Simulation summary

Crystal	Symmetry	Method	Result
V₁₂WAl₃	Pmmm	r²SCAN	Fermi-level DOS including spin-orbit effects 1.20 per eV per atom; cohesion energy calculated with SO coupling 4.76 eV per atom
Sr₃Mn₂IrO₉	P3̄m1	r2SCAN+U	Fermi-level DOS including spin-orbit effects 0.30 per eV per atom
La₂Pt₄GaAl₃	P4̄m2	r²SCAN	Fermi-level DOS including spin-orbit effects 0.65 per eV per atom
Ir₃Te₄Se₂	C2/m	r²SCAN	Fermi-level DOS including spin-orbit effects 0.18 per eV per atom
BaAuSi	P2₁3	r²SCAN	Fermi-level DOS including spin-orbit effects 0.35 per eV per atom
CoRh₆Ir	P4/mmm	r²SCAN	Fermi-level DOS including spin-orbit effects 0.97 per eV per atom; cohesion energy calculated with SO coupling 5.32 eV per atom
CrFe3Sb4	P-3m1	r²SCAN	Fermi-level DOS including spin-orbit effects 0.55 per eV per atom
Ca₃Pt₄Ga₄	I4̄3m	r²SCAN	Fermi-level DOS including spin-orbit effects 0.28 per eV per atom